[PBEsol ΔSCF on r2SCAN+rVV10 geometries] Ir(111) (clean surface), C atom (in C2H5Ga; bonded to 3 H and C) of reacted GaEt3 (split into C2H5Ga (on Ir) and 2 × C2H5 (on Ir)), coverage 0.98 × 10¹⁴ cm⁻² (remark: not checked against measurements; other products may be lower; a charge-transfer final state, so the main line may lie higher): C 1s core-level shift vs. C bonded to 3 H and C in gaseous TEGa (adsorbate-free surface work function added) = -0.23 eV
[r²SCAN] interstitial H in amorphous In-Hf oxide (In:Hf = 5:1), charge -1, as a hydroxyl whose O is bonded to In at 2.15 Å, In at 2.27 Å, In at 2.37 Å, with the next O 2.56 Å from H (remark: a learned potential made the glass; this method's wavenumbers just missed their lab check): harmonic ν(O-H) = 3600 1/cm, d_O-H = 0.972 Å, net atomic charge of H from Bader analysis = 0.55 e
[optB88-vdW//rev-vdW-DF2] reaction chd* → cyclo[CH2CHCHCHCHCH]* + H* on Ru(0001) precovered with 3.1 Me-amd per nm², 1.59 nm² cell, Me-amd: N,N'-dimethylacetamidinate, chd: 1,3-cyclohexadiene (remark: the same calculation in rev-vdW-DF2 missed its lab check on clean surfaces' barriers; any barrier to entering the layer is left out): apparent activation barrier, referenced to the gas-phase reactant = 0.42 eV
[PBEsol] low-cristobalite SiO₂(101) (single-silanol coverage: 4.9 nm⁻²), band of the antisymmetric deformation of CH3 bonded to N (8 modes per cell) at the reacting site after the step Hf-O-H* + SiH(NMe2)3 → Hf-O-SiH(NMe2)2* + HNMe2 (earlier: HfCl4 binds at O-H and loses Cl as HCl, then H2O replaces the grafted group's Cl with OH, releasing HCl (three times)), cell covering 1.6 square nanometres (remark: not checked against measurements; the product may have lower forms): IR intensity per cell with the field normal to the surface = 22 km/mol
[r²SCAN] cubic PtAl₂ in Fm3̄m, Ti on the Pt site, Δμi ≤ 0 and vacancy E_f ≥ 0 as the only bounds on the rich limits, no limits from other compounds (remark: not checked against measurements): defect formation energy of dissolved Ti, Pt-rich chemical potentials, bulk Ti reference = 4.60 eV, defect formation energy of dissolved Ti, Al-rich chemical potentials, bulk Ti reference = 1.70 eV
[r2SCAN+rVV10] α-In₂Se₃-type monolayer of Al₂Se₂Te (Se-Al-Se-Al-Te from the bottom), polarization-flipped form with the fourfold metal on top, at the lattice of the polar form with the fourfold metal at the bottom (remark: not checked against measurements): relative energy with respect to the polar structure = 84.40 meV per 5-atom cell, ΔV (vacuum above minus vacuum below) = 1.933 V
[r²SCAN] interstitial H in amorphous In-Sn-Zn oxide (In:Sn:Zn = 1:1:1) (remark: a learned potential made the glass; not checked against measurements; the RPA puts such levels lower in energy; some of its traps are shallow in r2SCAN, and may ionise in a larger cell): standard deviation over sites of the Fermi level at which charge states +1 and -1 have equal formation energy = 0.25 eV, standard deviation among sites of the charge-state transition level (+1/-1), after any energetically downhill hop in either charge state = 0.25 eV
[r²SCAN] hexagonal IrAl₃ in P6₃/mmc, decohesion between adjacent (112̄0) planes, structure type Na₃As, layer spacing d = 2.13 Å at the cleavage plane, two Ir–Al-terminated surfaces (remark: not checked against measurements): work of cleavage into two relaxed (1×1) surfaces = 2.66 J m⁻², unrelaxed work of separation (both surfaces combined) = 3.15 J m⁻², σ_max of the rigid traction–separation curve = 25.3 GPa, critical opening δc at peak cohesive stress = 0.54 Å, rigid decohesion energy per bond crossing the cleavage plane = 0.47 eV
[harmonic transition-state theory on optB88-vdW//rev-vdW-DF2] reaction Hf(cyclo[CCHCHCHCH])Cp(NH)* → Hf(cyclo[CCHCHCHCH])(NH)* + (Cp)* on Hf/N-terminated HfN(100) (remark: the same calculation in rev-vdW-DF2 missed its lab check on barriers): log10 k_fwd (s⁻¹) at 200 °C = 3.5, log10 k_fwd (s⁻¹) at 300 °C = 5.1, log10 k_fwd (s⁻¹) at 400 °C = 6.2, common logarithm of the rate constant of the back reaction in s⁻¹ per site, at 300 °C and unit coverages = 9.3
[r2SCAN with half a core hole] am-Ga₂O₃, O atom (neighbours Ga at 1.84 Å (which has 4 O), Ga at 1.87 Å (4 O), Ga at 1.94 Å (4 O)), quenched, defect-free, sample ID 7, 1 eV broadening applied, energy calibrant: measured ZnO peak (remark: such values missed their lab check; a learned potential made the glass): O K-edge absorption onset at a cross section of 0.25 Mb = 533.36 eV, normalized first moment of the O K-edge XAS spectrum over 528–548 eV = 539.36 eV, photon energy at the only peak of the oxygen K-edge X-ray absorption spectrum = 535.5 eV
[HSE06] wurtzite GaN in P63mc, Tc on Ga's site, charge +1, spin 1/2, about Cs symmetry, nucleus: Ga with 4 N at 1.93 to 1.97 Å, 3.26 Å from the atom with the most spin, mean of 2 alike: ⁶⁹Ga quadrupole coupling constant = 11.8 MHz, asymmetry parameter of the electric-field-gradient (EFG) tensor = 0.24, spin-up minus spin-down electron count in the atom's Voronoi cell = 0.002 electrons, atomic p spin population ρp (PAW sphere) = 0.002 electrons
[HSE06 ΔSCF on r2SCAN+rVV10 geometries] clean α-Al₂O₃(0001), C atom (bonded to N and 3 C) of intact adsorbed Ta(NtBu)(NEt2)3, coverage 0.73 × 10¹⁴ cm⁻² (remark: not checked against measurements; partly dissociated, with a bond stretched by over 18%): core-level C 1s binding-energy shift (relative to C bonded to N and 3 C in gaseous Ta(NtBu)(NEt2)3) = 0.69 eV
[ωB97X-D3(BJ)] product complex (PC) for Pt(CH₂CHCH₂)₂ + CH₃CH₂OH → Pt(CH₂CHCH₂)(CH₃CH₂O) + CH₃CHCH₂ (protolysis, gas phase), spin singlet: r_H–C (bond formed during the reaction) = 1.10 Å, Mayer bond order of the new H–C bond made by the reaction = 0.96
[B2GP-PLYP-D3(BJ)//ωB97X-D3(BJ)] the gas-phase dissociative ionization e⁻ + NbF4(NHtBu) → NbF4⁺ + NHtBu + 2 e⁻ (remark: not checked against measurements): thermochemical threshold at 0 K = 11.64 eV
[optB86b-vdW on r2SCAN geometries] orthorhombic TiSi₂ in Cmcm, Fe on the Ti site (remark: not checked against measurements): Fe impurity formation energy, referenced to bulk Fe and bulk Ti = 2.47 eV
[PBE0-D3(BJ)/SMD//B3LYP-D4] water attack on cluster-modeled AlN (AlCl₂(H₂O)-NH₂) with Al-N bond rupture in aqueous solution, model with 3 extra explicit waters, bond hydrolysis in pure water (remark: this method missed its lab check; includes the metal's uptake of water; the metal may hold too few waters): G(reactant complex) − G(separated reactants) at 25 °C = 2.8 kJ mol⁻¹, G(TS) − ΣG(isolated reactants) for Al–N bond cleavage at 25 °C = 32.2 kJ mol⁻¹, product-complex free energy at 25 °C, referenced to the free reactants = -22.4 kJ mol⁻¹
[LAK on r2SCAN geometries] am-InGaZnO₄, O atom (bonded to 2 Ga and 1 Zn; 3.71 Å from the defect) at an O vacancy holding one H (charge -1; as H on metal; the missing O was bonded to 2 Ga and 1 Zn; nearest metals Ga at 1.5 Å, Ga at 1.5 Å, Zn at 2.0 Å, Zn at 3.8 Å and In at 3.8 Å) (remark: such values missed their lab check; a learned potential made the glass; metals trap two of the electrons, and in HSE06 such forms are almost never as stable as charge +1): nuclear quadrupole coupling constant C_Q of ¹⁷O = 4.59 MHz
[HSE06 ΔSCF] amorphous HfO2 on amorphous SiO2, O atom (bonded to 3 Hf at 2.06 to 2.11 Å; 3.9 Å from the defect's centre; 2.1 Å into the amorphous HfO2 from the interface) at interstitial H (charge +1; 5.8 Å into the amorphous HfO2 from the interface) in a stack (remark: atoms' shifts narrowly missed their lab check; one small model of the interface): change in the same atom's O 1s binding energy on introducing the defect = 0.00 eV
[HSE06] bixbyite In₂O₃, O–Mo defect pair (Oᵢ–Mo_In), charge 0, spin 1/2, on the In site with 6 O at a mean 2.19 Å, about C1 symmetry, nucleus: In with 6 O at 2.13 to 2.31 Å, 3.31 Å from the atom with the most spin (remark: the isotropic part lacks core polarization): A(¹¹⁵In) principal value (smallest in magnitude) = 194 MHz, ¹¹⁵In A-tensor principal component (middle in magnitude) = 194 MHz, ¹¹⁵In HFC tensor principal value of greatest magnitude = 209 MHz
[optB88-vdW//rev-vdW-DF2] the reaction TaI5* → TaI4* + I* on Si-terminated TaSi2(10-12) precovered with 3.9 N(CH3)2 per nm², 1.53 nm² cell (remark: the same calculation in rev-vdW-DF2 missed its lab check on clean surfaces' barriers; the surface itself rearranges): apparent activation barrier, referenced to the gas-phase reactant = -0.61 eV
[rev-vdW-DF2 with HSE06 band edges] Aurivillius-phase SrBi₂Ta₂O₉ in Cmc2₁, N on the O site, Wyckoff position 8b, coordinated by 1 Ta at an average distance of 1.89 Å, chemical potentials referenced to the elemental phases (Δμi = 0) (remark: not checked against measurements): defect formation energy at mid-gap = 4.41 eV, defect charge state q (EF at midgap) = -1 e
[rev-vdW-DF2] bare Mo(110), band of the symmetric Mo-Cl stretch of Cl bonded to three Mo (mixed with the symmetric W-Cl stretch of Cl bonded to Mo and W; one mode per cell) at the reacting site before the step WCl4* → WCl3* + Cl* (earlier: WCl5 dissociates at its bond to Cl), 1.1 nm² cell (remark: such values missed their lab check in r2SCAN+rVV10): vibrational frequency in the harmonic approximation = 297 1/cm
[harmonic transition-state theory on RPBE//rev-vdW-DF2] the reaction Ru(tmm)(CO)3* → Ru(CH2C(CH)CH2)(CO)3* + H* on Al-terminated RuAl(100) precovered with 14.9 Al per nm², 1.61 nm² cell, tmm: trimethylenemethane (remark: the surface itself rearranges; an adsorbed state may be short-lived; the layer is metastable; a lower path, on which other bonds change too, may exist; may be too fast, as any rise to the separated fragments isn't counted; the reactant is unbound in this method, so this means little): log10 k_fwd (s⁻¹) at 200 °C = 9.0, log10 k_fwd (s⁻¹) at 300 °C = 10.3, log10 k_fwd (s⁻¹) at 400 °C = 11.2
[LAK on r2SCAN geometries] amorphous gallium-zinc oxide (1:2 Ga:Zn), Ga atom (bonded to 4 O; to 5 O without the defect; 2.51 Å from the defect) at an O vacancy (charge +2; the missing O was bonded to 2 Ga and 2 Zn; nearest metals Zn at 2.1 Å, Ga at 2.5 Å, Ga at 2.6 Å, Ga at 2.6 Å and Zn at 2.7 Å) (remark: such values missed their lab check; a learned potential made the glass): C_Q(⁷¹Ga) = -13.4 MHz